Simulation summary

HSE06 on r²SCAN+rVV10 geometries gives ZrO2:(Al,Ta) in the polar Pca2₁ phase, on 6.25% and 6.25% of cation sites respectively (film orientation (001), biaxial strain -2%, one Zr28Al2Ta2O64 SQS, switching path: uniform, via tetragonal) a calculated band gap (at the transition state) of 5.4 eV.